Calculated properties

[DFT-LDA] KHCl2 in #140: min. optical phonon freq. at Γ (imag. as negative) = 52.58 cm^-1
[DFT (r2SCAN)] K2CsAsO4 in #121, -0.5% strain applied along the [110] axis: effective mass of electrons = 0.44 m_0
[DFT (r2SCAN)] AlCr2HfC2 in #194: total magnetic moment per atom = 0.66 Bohr magnetons per atom
[LAK] ordered Hf0.2Zr0.8N in #139: near-Fermi-level density of states (DOS, window half-width ≈ 0.2 eV) = 0.316 states/eV per atom